Relaxed structures from a DFT study of Nb on Si's site at the Si core of the 30° Shockley partial in SiC (F-43m)

They can include metastable forms and reference structures, such as a clean host or a free molecule. Learned potentials proposed many of the starting structures, and made any amorphous part.

The defect in the dipole's cell (C288NbSi287, charge +1), relaxed in r2SCAN:
576
Lattice="16.4965 -15.1155 0.7512 15.6266 15.1155 -0.6638 0 0 12.3218" pbc="T T T"
C 9.612 7.223 -0.264
Si 20.338 5.353 -0.17
C 20.321 7.229 -0.173
Si 11.409 7.848 -0.181
Si 22.091 7.863 -0.229
C 11.429 9.745 -0.156
Si 13.271 2.824 -0.092
C 13.223 4.71 -0.14
C 18.571 4.717 -0.127
Si 15.003 5.338 -0.122
C 14.987 7.224 -0.129
Si 16.768 7.852 -0.127
C 16.773 9.738 -0.1
Si 13.228 10.369 -0.099
Si 18.55 10.364 -0.121
C 18.571 12.248 -0.069
Si 11.666 0.299 0.04
C 13.28 12.261 -0.026
Si 15.078 12.899 -0.012
C 9.974 -0.363 0.115
Si 9.987 -2.252 0.229
Si 20.597 -2.184 0.193
C 22.528 -5.333 0.322
Si 8.252 -4.814 0.366
Si 24.347 -4.731 0.43
C 8.273 -2.994 0.361
C 6.463 -5.39 0.453
C 24.445 -2.832 0.479
Si 4.708 -2.233 0.549
Si 26.218 -2.186 0.711
C 4.737 -0.337 0.66
Si 3.051 0.319 0.746
C 31.688 -0.321 0.847
Si 29.937 0.319 0.901
C 3.238 2.211 0.915
C 26.32 -0.292 0.964
Si 5.059 2.818 0.976
Si 26.527 2.897 1.135
C 5.099 4.713 1.06
C 24.754 2.344 1.246
C 26.545 4.766 1.167
Si 6.905 5.313 1.193
C 7.369 -0.502 1.26
C 8.785 2.144 1.318
C 10.526 4.699 1.332
Si 22.994 5.393 1.283
C 22.983 7.257 1.293
Si 8.717 7.851 1.258
Si 10.565 2.806 1.385
Si 21.265 2.856 1.397
C 15.902 4.712 1.426
C 21.234 4.733 1.36
Si 12.315 5.331 1.384
Si 17.675 5.343 1.414
C 12.306 7.223 1.372
C 17.657 7.225 1.407
Si 14.095 7.85 1.41
Si 19.432 7.854 1.378
C 14.109 9.741 1.44
C 19.431 9.733 1.4
C 23.105 -0.329 1.457
Si 19.588 0.327 1.548
C 14.179 2.195 1.471
C 19.513 2.208 1.458
Si 15.948 2.828 1.47
Si 15.897 10.37 1.452
C 15.939 12.26 1.515
Si 17.725 12.896 1.5
C 12.523 -0.325 1.618
C 17.84 -0.316 1.579
Si 9.001 0.268 1.571
Si 14.275 0.311 1.58
Si 24.74 0.527 1.584
C 14.403 -12.901 1.694
Si 16.188 -12.271 1.673
C 16.232 -10.381 1.732
Si 18.018 -9.755 1.744
Si 16.215 -4.719 1.739
C 16.166 -2.834 1.688
Si 12.606 -2.21 1.705
Si 17.929 -2.2 1.687
Si 12.691 -9.735 1.779
C 12.69 -7.856 1.797
C 18.032 -7.863 1.766
Si 14.464 -7.231 1.766
Si 19.819 -7.241 1.802
C 14.444 -5.347 1.753
C 19.812 -5.346 1.781
Si 10.886 -4.734 1.816
Si 21.598 -4.718 1.834
C 10.853 -2.853 1.78
C 21.567 -2.824 1.757
Si 7.359 -2.303 1.841
Si 23.358 -2.175 1.837
C 23.418 -7.89 1.924
Si 9.135 -7.245 1.896
C 9.124 -5.378 1.909
C 25.237 -5.361 1.996
Si 5.576 -4.761 2.009
C 5.59 -2.891 2.038
Si 27.043 -4.739 2.132
Si 5.799 0.273 2.116
C 27.105 -2.843 2.227
Si 28.91 -2.217 2.283
C 2.193 -0.325 2.28
Si 0.447 0.317 2.33
C 29.039 -0.322 2.422
Si 27.31 0.327 2.512
C 5.989 2.154 2.506
C 27.381 2.226 2.645
Si 25.661 5.388 2.73
Si 7.817 2.741 2.782
Si 23.892 2.949 2.816
C 7.814 4.662 2.77
C 23.876 4.799 2.81
Si 9.61 5.311 2.848
C 9.614 7.218 2.822
Si 22.094 7.871 2.85
C 22.165 2.221 2.926
C 13.219 4.706 2.941
Si 20.34 5.355 2.908
C 20.323 7.233 2.906
Si 11.409 7.847 2.902
C 11.429 9.744 2.93
Si 22.224 0.33 3.025
C 11.482 2.183 2.967
C 16.853 2.2 3.02
Si 13.264 2.819 2.991
Si 18.613 2.837 2.994
C 18.572 4.718 2.952
Si 15.001 5.336 2.959
C 14.988 7.224 2.951
Si 16.769 7.853 2.953
C 16.779 9.741 2.98
Si 13.225 10.369 2.985
Si 18.56 10.369 2.959
C 18.603 12.26 3.01
C 15.188 -0.32 3.125
C 20.487 -0.31 3.106
Si 11.582 0.301 3.133
Si 16.937 0.315 3.105
C 13.274 12.262 3.063
Si 15.069 12.898 3.073
C 17.061 -12.903 3.203
Si 18.858 -12.275 3.214
C 13.507 -2.84 3.244
C 18.853 -2.831 3.244
Si 15.264 -2.204 3.215
C 9.789 -0.343 3.216
Si 13.533 -12.263 3.253
C 13.568 -10.375 3.303
C 18.906 -10.383 3.285
Si 20.702 -9.765 3.341
Si 15.348 -9.748 3.281
C 15.354 -7.86 3.302
Si 11.801 -7.234 3.349
Si 17.135 -7.235 3.302
C 11.784 -5.357 3.341
C 17.12 -5.346 3.287
Si 13.549 -4.723 3.293
Si 18.899 -4.72 3.304
Si 9.942 -2.219 3.313
Si 20.625 -2.193 3.26
C 10.031 -7.865 3.408
C 20.722 -7.865 3.357
Si 22.517 -7.244 3.435
C 22.525 -5.331 3.402
C 24.343 -2.758 3.443
C 6.455 -5.372 3.534
Si 8.217 -4.734 3.453
Si 24.325 -4.692 3.485
C 8.179 -2.817 3.452
Si 4.77 -2.241 3.625
C 4.949 -0.348 3.716
Si 26.197 -2.186 3.752
Si 3.15 0.304 3.809
C 31.661 -0.322 3.934
Si 29.916 0.32 3.992
Si 24.775 0.527 3.952
C 3.262 2.199 3.989
Si 5.074 2.809 4.049
C 26.422 -0.317 4.05
C 5.105 4.709 4.133
Si 26.539 2.905 4.22
C 26.55 4.771 4.249
C 24.781 2.341 4.334
Si 6.907 5.315 4.269
Si 8.711 7.866 4.33
C 8.751 2.125 4.418
C 10.519 4.688 4.416
C 21.233 4.731 4.437
Si 22.991 5.395 4.367
C 22.982 7.259 4.372
C 14.18 2.195 4.549
C 19.509 2.208 4.536
Si 10.552 2.792 4.474
Si 15.948 2.828 4.548
Si 21.264 2.851 4.471
C 15.903 4.712 4.506
Si 12.312 5.326 4.466
Si 17.675 5.342 4.493
C 12.305 7.219 4.453
C 17.657 7.224 4.488
Si 14.095 7.848 4.49
Si 19.431 7.853 4.458
C 14.111 9.739 4.52
C 19.429 9.731 4.484
Si 15.898 10.369 4.531
C 23.194 -0.274 4.583
Si 14.278 0.31 4.641
Si 19.582 0.325 4.628
C 15.942 12.259 4.59
Si 17.729 12.897 4.572
C 12.53 -0.328 4.665
C 17.834 -0.316 4.66
C 14.397 -12.9 4.775
Si 16.183 -12.269 4.754
C 16.23 -10.379 4.813
Si 18.016 -9.751 4.824
C 18.032 -7.86 4.846
Si 14.465 -7.23 4.847
C 14.445 -5.346 4.835
Si 16.216 -4.719 4.819
C 10.853 -2.858 4.835
C 16.168 -2.833 4.768
C 21.572 -2.808 4.839
Si 12.605 -2.213 4.772
Si 17.932 -2.201 4.76
Si 8.928 0.26 4.823
Si 12.694 -9.732 4.861
C 12.691 -7.854 4.88
Si 19.82 -7.236 4.882
C 19.815 -5.341 4.862
Si 10.887 -4.737 4.882
Si 21.602 -4.706 4.91
Si 23.359 -2.139 4.882
C 23.418 -7.887 5.002
Si 9.135 -7.248 4.956
C 9.124 -5.382 4.954
C 25.223 -5.333 5.061
Si 5.573 -4.766 5.101
Si 7.337 -2.296 5.103
Si 27.03 -4.731 5.211
C 5.578 -2.9 5.151
C 27.067 -2.836 5.301
C 2.205 -0.322 5.324
Si 28.887 -2.209 5.362
Si 0.455 0.317 5.386
Si 5.722 0.291 5.369
C 29.01 -0.315 5.523
Si 27.258 0.34 5.604
C 5.957 2.178 5.605
C 7.341 -0.489 5.683
C 27.379 2.232 5.73
Si 25.656 5.392 5.809
Si 7.798 2.757 5.873
Si 23.894 2.915 5.882
C 7.809 4.671 5.851
C 23.879 4.783 5.884
Si 9.606 5.317 5.927
C 9.611 7.227 5.896
Si 22.091 7.864 5.93
C 11.499 2.184 6.046
C 22.157 2.233 6.003
C 13.224 4.709 6.021
C 18.57 4.717 6.031
Si 15.004 5.337 6.04
Si 20.337 5.355 5.985
C 14.989 7.223 6.032
C 20.321 7.23 5.985
Si 11.408 7.85 5.98
Si 16.768 7.851 6.034
C 11.426 9.747 6.005
Si 18.551 10.364 6.04
Si 22.246 0.356 6.081
C 16.85 2.199 6.1
Si 13.271 2.824 6.069
Si 18.61 2.836 6.071
C 16.774 9.737 6.061
Si 13.225 10.369 6.062
C 18.573 12.248 6.093
C 13.274 12.261 6.133
Si 15.075 12.899 6.148
C 15.17 -0.319 6.206
C 20.496 -0.3 6.17
Si 11.666 0.299 6.201
Si 16.927 0.315 6.183
C 17.065 -12.903 6.277
Si 13.531 -12.263 6.337
Si 18.862 -12.276 6.289
C 13.496 -2.836 6.324
C 18.85 -2.828 6.321
Si 15.257 -2.204 6.292
Si 20.618 -2.183 6.324
C 9.974 -0.363 6.276
C 13.568 -10.375 6.385
C 18.908 -10.383 6.36
Si 20.704 -9.769 6.417
Si 15.347 -9.748 6.363
C 15.355 -7.86 6.383
C 20.722 -7.868 6.436
Si 11.797 -7.229 6.43
Si 17.135 -7.234 6.383
C 11.775 -5.35 6.422
C 17.12 -5.346 6.367
Si 13.544 -4.72 6.374
Si 18.898 -4.718 6.382
Si 9.987 -2.252 6.389
C 10.023 -7.851 6.489
Si 22.516 -7.245 6.513
C 22.52 -5.332 6.482
Si 8.252 -4.814 6.526
C 8.273 -2.994 6.521
C 24.32 -2.757 6.505
C 6.463 -5.39 6.613
Si 24.313 -4.684 6.558
Si 4.709 -2.233 6.71
Si 26.154 -2.171 6.826
C 4.737 -0.336 6.821
Si 3.051 0.319 6.907
C 31.686 -0.32 7.008
C 26.308 -0.284 7.115
Si 29.935 0.32 7.06
C 3.238 2.211 7.076
Si 5.059 2.819 7.137
C 5.099 4.713 7.221
Si 26.526 2.901 7.293
C 26.545 4.769 7.328
C 7.369 -0.502 7.421
C 24.751 2.355 7.405
Si 6.905 5.314 7.353
Si 22.993 5.397 7.44
Si 8.711 7.862 7.409
C 8.786 2.145 7.479
Si 10.566 2.807 7.546
Si 21.26 2.868 7.54
C 10.527 4.699 7.492
C 21.231 4.742 7.515
Si 12.315 5.332 7.545
C 12.307 7.224 7.532
C 22.983 7.261 7.453
Si 19.433 7.854 7.538
C 23.082 -0.291 7.633
C 14.179 2.195 7.632
C 19.51 2.212 7.614
Si 15.948 2.827 7.63
C 15.903 4.711 7.587
Si 17.676 5.342 7.574
C 17.658 7.225 7.568
Si 14.096 7.85 7.57
C 14.109 9.741 7.599
C 19.432 9.733 7.561
Si 15.897 10.37 7.612
C 17.835 -0.315 7.735
Si 9.001 0.268 7.732
Si 14.276 0.31 7.741
Si 19.583 0.331 7.692
Si 24.732 0.537 7.726
C 15.938 12.26 7.674
Si 17.725 12.896 7.66
Si 16.188 -12.271 7.834
C 16.162 -2.833 7.843
Si 17.923 -2.199 7.831
C 12.523 -0.325 7.779
C 14.403 -12.901 7.854
C 16.231 -10.381 7.892
Si 18.018 -9.755 7.904
Si 12.691 -9.734 7.939
C 18.031 -7.863 7.927
Si 14.464 -7.231 7.926
C 14.444 -5.347 7.913
C 19.808 -5.345 7.942
Si 16.214 -4.719 7.897
C 10.853 -2.852 7.941
C 21.543 -2.819 7.914
Si 12.606 -2.209 7.866
Si 23.301 -2.136 7.916
C 12.69 -7.855 7.957
Si 19.817 -7.241 7.962
Si 10.886 -4.733 7.976
Si 21.591 -4.714 7.986
Si 7.359 -2.303 8.002
C 23.416 -7.888 8.083
Si 9.135 -7.243 8.056
C 9.124 -5.377 8.069
C 25.222 -5.333 8.135
Si 5.577 -4.761 8.169
C 5.591 -2.891 8.199
Si 27.033 -4.73 8.284
Si 5.799 0.273 8.277
C 27.072 -2.833 8.362
Si 28.899 -2.213 8.432
C 2.192 -0.325 8.44
Si 0.447 0.317 8.491
C 29.033 -0.32 8.581
Si 27.305 0.331 8.662
C 5.99 2.154 8.667
C 27.378 2.229 8.804
Si 7.817 2.741 8.943
C 7.814 4.662 8.93
Si 25.663 5.393 8.89
Si 23.888 2.966 8.97
C 23.876 4.81 8.97
Si 9.609 5.314 9.005
C 9.611 7.224 8.975
Si 22.094 7.872 9.011
Si 22.19 0.389 9.146
C 11.483 2.183 9.128
C 22.15 2.26 9.076
C 13.22 4.706 9.101
C 18.573 4.719 9.113
Si 15.002 5.336 9.12
Si 20.34 5.358 9.068
C 14.989 7.224 9.112
C 20.323 7.235 9.067
Si 11.408 7.85 9.059
Si 16.77 7.853 9.114
C 11.425 9.75 9.083
C 16.78 9.741 9.14
Si 13.224 10.371 9.142
Si 18.561 10.369 9.119
C 16.854 2.2 9.181
Si 13.265 2.819 9.152
Si 18.613 2.838 9.152
C 13.268 12.264 9.215
C 18.603 12.26 9.171
Si 15.067 12.899 9.229
C 15.188 -0.32 9.286
C 20.473 -0.297 9.261
Si 11.583 0.301 9.294
Si 16.937 0.316 9.264
C 17.061 -12.903 9.364
Si 13.533 -12.262 9.413
Si 18.857 -12.276 9.375
C 18.905 -10.384 9.446
Si 15.347 -9.748 9.442
C 17.116 -5.347 9.448
C 13.508 -2.84 9.405
C 18.829 -2.83 9.395
Si 15.265 -2.204 9.374
Si 20.582 -2.18 9.384
C 9.79 -0.343 9.377
C 13.567 -10.374 9.464
Si 20.701 -9.768 9.501
C 15.353 -7.86 9.463
C 20.719 -7.868 9.517
Si 11.802 -7.232 9.51
Si 17.133 -7.236 9.463
C 11.785 -5.356 9.501
Si 13.55 -4.722 9.454
Si 18.892 -4.721 9.461
C 24.356 -2.762 9.53
Si 9.943 -2.219 9.475
C 10.032 -7.862 9.569
Si 22.514 -7.254 9.594
C 22.517 -5.336 9.561
Si 8.218 -4.733 9.613
Si 24.316 -4.718 9.643
C 8.179 -2.817 9.614
C 6.456 -5.371 9.695
Si 4.77 -2.242 9.786
Si 26.23 -2.174 9.916
C 4.949 -0.348 9.877
Si 3.149 0.304 9.969
C 31.659 -0.321 10.094
Si 24.794 0.566 10.076
C 26.418 -0.309 10.215
Si 29.914 0.321 10.152
C 3.262 2.199 10.15
Si 5.074 2.808 10.21
C 5.105 4.707 10.294
Si 26.545 2.914 10.38
C 26.553 4.778 10.41
Si 6.907 5.311 10.43
C 24.785 2.361 10.49
Si 22.992 5.398 10.53
C 22.982 7.261 10.534
Si 8.714 7.858 10.49
C 8.751 2.126 10.578
Si 10.552 2.793 10.633
Si 21.259 2.863 10.632
C 10.519 4.69 10.575
C 21.232 4.738 10.601
Si 12.312 5.327 10.626
C 12.304 7.221 10.611
C 17.658 7.224 10.649
Si 14.095 7.849 10.65
Si 19.431 7.852 10.62
C 19.429 9.73 10.645
C 23.162 -0.14 10.687
C 14.182 2.195 10.71
C 19.509 2.211 10.699
Si 15.95 2.827 10.71
C 15.904 4.711 10.667
Si 17.676 5.342 10.655
C 14.109 9.74 10.678
Si 15.897 10.37 10.69
C 15.94 12.26 10.748
Si 17.728 12.897 10.731
C 12.531 -0.328 10.827
C 17.832 -0.316 10.823
Si 14.28 0.31 10.803
Si 19.576 0.33 10.789
C 14.395 -12.9 10.935
Si 16.182 -12.27 10.915
C 16.165 -2.834 10.93
Si 12.606 -2.212 10.933
Si 17.925 -2.199 10.921
C 16.228 -10.38 10.973
Si 18.014 -9.755 10.985
Si 12.696 -9.729 11.022
C 12.692 -7.852 11.04
C 18.028 -7.864 11.007
Si 14.465 -7.229 11.008
Si 19.814 -7.247 11.044
C 19.802 -5.353 11.024
C 14.444 -5.346 10.996
Si 10.887 -4.736 11.044
Si 16.215 -4.719 10.981
C 10.854 -2.857 10.996
C 21.46 -2.842 10.971
Si 8.928 0.26 10.984
Si 9.136 -7.246 11.118
C 9.125 -5.381 11.115
Si 21.588 -4.744 11.071
Nb 23.363 -2.109 11.137
C 23.418 -7.89 11.162
C 25.227 -5.339 11.22
Si 5.573 -4.766 11.262
C 5.578 -2.9 11.312
Si 7.337 -2.296 11.264
Si 27.038 -4.733 11.37
C 27.082 -2.836 11.464
Si 28.9 -2.208 11.523
C 2.205 -0.323 11.484
Si 0.455 0.317 11.547
Si 5.721 0.29 11.53
C 29.012 -0.315 11.683
C 7.341 -0.489 11.844
Si 27.261 0.341 11.773
C 5.957 2.178 11.766
C 27.379 2.232 11.891
Si 7.798 2.756 12.034
Si 23.899 2.916 12.047
C 7.808 4.67 12.012
C 23.88 4.782 12.047
Si 25.658 5.393 11.971
Si 9.607 5.315 12.088
C 11.499 2.184 12.206
C 22.157 2.242 12.169
Si 18.612 2.836 12.236
C 20.494 -0.301 12.334
Si 16.929 0.314 12.348
Si 22.231 0.374 12.265
C 16.851 2.199 12.263
C 17.064 -12.903 12.438
Si 18.862 -12.277 12.45
C 15.172 -0.319 12.369
Si 13.532 -12.263 12.498
C 13.568 -10.375 12.546
C 18.907 -10.384 12.52
Si 15.347 -9.749 12.524
C 15.354 -7.861 12.544
Si 17.134 -7.236 12.545
C 17.118 -5.347 12.529
Si 13.544 -4.72 12.535
Si 18.895 -4.723 12.548
C 13.498 -2.836 12.487
C 18.839 -2.832 12.49
Si 15.259 -2.203 12.457
Si 20.704 -9.771 12.578
C 20.723 -7.87 12.597
Si 11.798 -7.229 12.591
C 11.776 -5.35 12.583
C 10.023 -7.851 12.65
Si 22.518 -7.252 12.676
